Computed values

Compound	Space group	Functional	Excess enthalpy over a mechanical mixture of R3̄c Ca₄NiS₆ and R3̄c Sr₄NiS₆ [meV/atom]
Sr₅Ca₃Ni₂S₁₂	R32, rhombohedral	r2SCAN	21.30